DFT results

trigonal Bi₂Hf₆Si (No. 157), neutral Hf vacancy (11-fold site), 27 atoms per supercell, pure elements as reference by OFR2 (remark: doubtful: it includes the strain energy of another functional's geometry) => formation energy E_f 1.29 eV
monoclinic Cu₂RhZn₅ (No. 12), neutral Rh vacancy, 32 atoms per supercell, pure elements as reference by MACE-MPA-0 (machine-learned potential) => formation energy E_f 1.54 eV
trigonal S₈SnTi₂Zr (No. 156), neutral Sn on the S site (site 1 of 8), 36 atoms per supercell, pure elements as reference by DFT (r2SCAN) (remark: doubtful: it includes the strain energy of another functional's geometry) => formation energy E_f 1.73 eV
tetragonal OTeU (No. 129), neutral U vacancy, 24 atoms per supercell, pure elements as reference by DFT-PBEsol => formation energy E_f 2.57 eV